{"compound": "BaPtGa₂(112̄0)", "space_group": "R3̄m, No. 166", "system": "8.6 Å thick", "method": "DFT-r2SCAN", "surface energy σ [J/m2]": 0.84}
{"compound": "Ba2CdAsBi", "space_group": "Cmc21", "system": "(100) surface, 4.7 Å film", "method": "PBEsol+D3(BJ)", "remark": "doubtful: it includes the strain energy of another functional's geometry", "surface energy σ [J/m2]": 0.78}
{"compound": "Hf₆CN₂(112̄0)", "space_group": "P3̄1m, No. 162", "system": "8.3 Å thick", "method": "PET-OMAD-S (machine-learned potential)", "surface energy σ [J/m2]": 2.28}
{"compound": "In₅N₂PAs₂(112̄0)", "space_group": "R3m, No. 160", "system": "5.9 Å thick", "method": "DFT-HSE06", "remark": "doubtful: it includes the strain energy of another functional's geometry", "surface energy σ [J/m2]": 0.51}
{"compound": "InSiO₃(112̄0)", "space_group": "P3̄1m, No. 162", "system": "9.5 Å thick", "method": "r2SCAN+D4", "surface energy σ [J/m2]": 1.13}
{"compound": "Pt3Ag", "space_group": "R-3m", "system": "(11-20) surface, 5.5 Å film", "method": "r2SCAN+SOC", "remark": "doubtful: it includes the strain energy of another functional's geometry", "surface energy σ [J/m2]": 1.94}
{"compound": "Cd2HgTe3", "space_group": "Cmc21", "system": "(110) surface, 13.8 Å film", "method": "DFT-PBEsol", "surface energy σ [J/m2]": 0.19}
{"compound": "YGe₂NbO₆(010)", "space_group": "Amm2, No. 38", "system": "6.2 Å thick", "method": "DFT (LDA)", "remark": "doubtful: it includes the strain energy of another functional's geometry", "surface energy σ [J/m2]": 0.84}